Computed values

According to GW (G₀W₀@r²SCAN), vanadium monoxide (VO) (Pmmn) has a computed minimum direct band gap of 2.69 eV, a computed band-gap energy (incl. SOC) of 2.34 eV, a renormalisation factor Z at the valence-band maximum of 0.69 and a quasi-particle pole strength at the conduction band bottom of 0.78.
At the r²SCAN+rVV10 level, C2H8AgN2O4Re (P-1) shows a mean Ag Bader volume of 22.2 Å³, a mean Re Bader volume of 11.6 Å³, a mean C Bader volume of 7.4 Å³, a mean O Bader volume of 17.2 Å³, a mean N Bader volume of 12.2 Å³ and a mean H Bader volume of 4.5 Å³.
At the r²SCAN level, Cs2TlRuOF5 (I4mm) shows an energy above the ground-state hull of 16 meV atom⁻¹, an E_coh of 3.99 eV/atom, a mass density of 5.71 g/cm3 and a formation energy with SOC of -2.271 eV/atom.
According to r²SCAN, WFe5 (F-43m) has a mean W Bader volume of 16.7 Å³ and a mean Fe Bader volume of 11.5 Å³.
At the r²SCAN level, ScZnInGa (Pmmm) shows an ε″ (interband, 3 eV) of 12 and an ε″ (interband, 5 eV) of 9.3.
At the r²SCAN+rVV10 level, BaC2O4·2H2O (P21/c) shows an O 2p orbital occupancy per atom of 4.9 and an occupied O 2p band center relative to the valence band maximum of -3.19 eV.
According to r²SCAN+U, Fe4OF7 (P21) has a m*_DOS (electrons) of 39 m_0, a conduction-band effective DOS at 300 K of 6e+21 cm^-3, a splitting between the lowest CB and the next like-spin CB of 0.00 eV, an effective hole mass for density of states calculations of 32 m_0, an effective density of states in the valence band at 300 K of 4.5e+21 cm^-3 and an energy separation to the next valence band of the same spin of 0.00 eV.
According to r²SCAN, Au4Al3Sn (Pmm2) has a perceptual lightness L* of 87, a color coordinate a* of 0.00, a b* value of 1 and a chroma (C*ab) of 1.